formula, space group, case, method, remark, result
OH-bearing a-InGaZnO4 + 6.9 HCl(ads)/nm² in a rearranged geometry, -, "removal of one surface atom as ZnCl2(g), cell area 1.16 nm²", rev-vdW-DF2//r2SCAN+rVV10, "not checked against measurements; a rebuilt layer, which a real surface needn't reach; an upper bound; one patch of a glass that a learned potential made", "lowest-energy removal cost among the sites examined, any ligands taken off the surface 1.93 eV"
zinc-blende GaAs, F-43m, "Se on As's site next to a vacancy of Ga, charge -1, spin 1/2, about Cs symmetry, nucleus: As with 4 Ga at 2.45 to 2.47 Å, 4.16 Å from the atom with the most spin, mean of 2 alike", HSE06, probably depends on the cell's size; the isotropic part lacks core polarization; in a test radical the isotropic part was over 25% off the all-electron value, ⁷⁵As A-tensor principal value closest to zero -2.46 MHz; intermediate-magnitude principal value of the ⁷⁵As hyperfine tensor -2.68 MHz; ⁷⁵As principal hyperfine coupling constant of largest magnitude 23.9 MHz
"Ta(110) surface, no adsorbates or surface termination groups", -, "reaction OH* → O* + H* (ligand's decomposition on a metal; following H2O → OH* + H), surface supercell of 1.23 nm²", transition-state theory on rev-vdW-DF2//r2SCAN+rVV10, not checked against measurements, "log₁₀ of the first-order rate constant for barrier crossing at 100 °C, in s⁻¹ 6.0; log₁₀ of the first-order rate constant for barrier crossing at 200 °C, in s⁻¹ 7.5; log₁₀ of the first-order rate constant for barrier crossing at 300 °C, in s⁻¹ 8.5; log₁₀ of the first-order rate constant for barrier crossing at 400 °C, in s⁻¹ 9.2"
"fluorinated α-Al2O3(0001), with 15.3 bridging F per nm², then modified (O replaced by 2 F: 4.4 per nm²)", -, "recoil ejection of AlF from the surface, kick along the outward normal to the group AlF as a whole with ligands that it shared with its neighbours, which has 5 Al-F and 1 F-Al bonds to the surface and whose Al lies 1.17 Å below the highest atom, 1.37 nm² cell at 0 K, one trajectory after a recoil of 10.09 eV, the departing fragment being the kicked atoms with any ligands that hung on them, less any that have broken away", r2SCAN molecular dynamics, -, normal kinetic energy of the departing fragment at 109.63 fs 0.72 eV; normal kinetic energy of the departing fragment at 137.94 fs 0.57 eV; normal kinetic energy of the departing fragment at 173.94 fs 0.81 eV
monoclinic zirconium(IV) oxide, -, "Ge at the Zr position, electrically neutral", HSE06, -, minimum principal value of the onsite force-constant tensor Φ_ii of the germanium atom 16.9 eV/Å²; on-site IFC of Ge (intermediate axis) 22.4 eV/Å²; Ge self-force constant along the stiffest principal axis 25.5 eV/Å²
interstitial-type O defect near the interface of an orthorhombic HfO2(100) layer on non-crystalline SiO2, -, "0.1 Å into the orthorhombic HfO2 from interface 1, bonded to 1 Hf + 1 O at charge +1, bonded to 1 Hf + 1 Si at charge -2, Fermi level at the VBM of orthorhombic HfO2, against O2 molecules", HSE06, one site in one model; not checked against measurements, E_f (q = +1) -0.81 eV; E_f (q = 0) 0.94 eV; E_f (q = -1) 3.75 eV; E_f (q = -2) 5.28 eV
tetragonal Ti2CN, I4_1/amd, "V_Ti–Cl complex, Cl next to 5 Ti and 4 C and 5 N, host C displaced off the lattice sites, including the vacancy's formation, Cl taken from HCl with release of H2, removed Ti referred to the pure element", r2SCAN, not checked against measurements, heat of solution without zero-point correction 7.57 eV; dissolution energy including zero-point vibrational energy 7.58 eV
rutile titanium(IV) oxide, P4_2/mnm, "Pd at the Ti position, charge -2, spin 1, about D2h symmetry, nucleus: Ti with 6 O at 1.86 to 2.00 Å, 3.57 Å from the atom with the most spin, mean of 4 alike", DD-PBE0 on HSE06 geometries, "hardly checked against measurements for such a metal; the orbital term is left out, and may be large", A_dip(⁴⁷Ti) (A∥ = A_iso + 2A_dip) 0.35 MHz
amorphous In-Ga-Zn-O (In:Ga:Zn = 1:1:2), -, "O atom (bonded to 2 Ga and 1 Zn; 3.12 Å from the defect) at an O vacancy (charge +2; the missing O was bonded to 1 In and 2 Zn; nearest metals Zn at 2.0 Å, Zn at 2.4 Å, In at 2.7 Å, Ga at 3.1 Å and Ga at 3.5 Å)", r2SCAN, "not checked against measurements; a learned potential made the glass; without the cell's charged background, about 0.2 eV higher per unit of positive charge; with the core hole its sign may differ", "initial-state O 1s core-level binding energy shift relative to the O average in the defect-free film 0.47 eV; O 1s binding energy shift in the initial-state approximation, relative to the same atom without the defect 0.04 eV"
single N2 molecule on pristine unsupported hexagonal BL SiO2, -, sitting at its minimum in the opening, r2SCAN+rVV10, -, aperture widening (mean in-plane retreat of the nearest O atoms from the guest) 0.02 Å; aperture widening (mean in-plane retreat of the nearest Si atoms from the guest) 0.01 Å
lone Ag atom adsorbed on Pt(111) with both in-plane lattice constants expanded by 3%, -, -, RPBE, not checked against measurements, lowest-barrier direction's hop activation energy 0.117 eV
B-Nb2O5, C2/c, interstitial F, DD-RSH-CAM, the guest may have taken a host atom's site, distance between F and its nearest neighbor Nb in the +4 charge state 2.02 Å; distance between F and its nearest neighbor Nb in the +3 charge state 2.01 Å; distance between F and its nearest neighbor Nb in the +2 charge state 2.02 Å; distance between F and its nearest neighbor Nb in the +1 charge state 2.00 Å
MgO, Fm-3m, "Ga on Mg's site next to interstitial H, charge +1, spin 1/2, about C4v symmetry, nucleus: H with 1 O at 1.03 Å and 1 Ga at 1.70 Å, part of the defect and with the most spin", PBEsol on HSE06 geometries, this charge is never the stable one, ¹H isotropic hyperfine coupling constant 68.6 MHz; electron–nuclear dipolar coupling A_dip of ¹H (A∥ = A_iso + 2A_dip) 35.6 MHz; atomic spin population (Voronoi partitioning) 0.231 electrons
"dissociation of adsorbed WO2Cl2 into adsorbed WOCl2 and O on I-covered, Si-terminated tetragonal WSi2(112) (5.6 I nm⁻²)", -, A = 1.24 nm², rev-vdW-DF2, "this method missed its lab check on clean surfaces' barriers; the surface itself rearranges; counts from the reactant's rearranged layer; the top may be too high, as its layer is in a higher form than the reactant's; may include a further rebuilding of the surface", "apparent activation energy relative to the gas-phase reactant -0.52 eV; coverage-induced shift of the transition-state energy from its clean-surface value, both relative to the gas phase 1.33 eV"
monoclinic hafnium(IV) oxide, P2_1/c, "Cu interstitial defect next to Y at the Hf position, charge +1, spin 1/2, about C1 symmetry, nucleus: O with 1 Cu at 1.92 Å and 3 Hf at 2.14 to 2.21 Å, 1.92 Å from the atom with the most spin", r2SCAN on HSE06 geometries, -, ¹⁷O NQCC -3.42 MHz; atomic spin population (Voronoi partitioning) 0.105 electrons
beta-gallium sesquioxide, -, "Ga-site vacancy next to Zr at the Ga position, 4-fold O-coordinated Ga site (mean distance 1.84 Å) and 4-fold O-coordinated Ga site (mean distance 1.84 Å), total magnetic moment 2 μB for q = +2 and 1 μB for q = +1", r2SCAN + one-dimensional multiphonon theory with HSE06 coupling, "the same atoms are lower as another defect; one charge is never the lowest (negative U); the spin is unsure; the pair isn't bound at some charges; one vibration describes it poorly; from an extrapolated curve; other routes probably dominate; such values missed their lab check badly, and real capture can be far faster", "direct multiphonon electron capture cross-section at room temperature, charge state +2 6.8e-17 cm²"